DFT results

Q: What does HSE06 hybrid DFT give for a phosphorus-on-indium antisite (P_In) in zinc-blende indium monophosphide (space group F-43m) (charge +1, spin 1/2, about C3v symmetry, nucleus: In with 4 P at 2.55 to 2.57 Å, 2.57 Å from the atom with the most spin, mean of 3 alike) (remark: its structure isn't quite that of the measured centre; rough, as it's sensitive to the k-mesh; the isotropic part lacks core polarization)?
A: The principal ¹¹⁵In hyperfine coupling constant of smallest magnitude is 5.79 MHz, the intermediate-magnitude principal value of the ¹¹⁵In hyperfine tensor is -8.70 MHz and the A(¹¹⁵In) principal value (largest in magnitude) is -12.3 MHz.

Task: estimate the HSE06 hybrid DFT result for an oxygen vacancy (V_O) in monoclinic InGaZnO4 (indium gallium zinc oxide) (space group P2/m) (Ga and Zn ordered in rows, charge +1, spin 1/2, on the O site with 3 In and 1 Zn at a mean 2.12 Å, about Cs symmetry, nucleus: In with 5 O at 2.12 to 2.22 Å, 3.42 Å from the atom with the most spin, mean of 2 alike) (remark: this charge is never the stable one; the isotropic part lacks core polarization).
Answer: principal ¹¹⁵In hyperfine coupling constant of smallest magnitude 783 MHz, intermediate-magnitude principal value of the ¹¹⁵In hyperfine tensor 785 MHz and A(¹¹⁵In) principal value (largest in magnitude) 860 MHz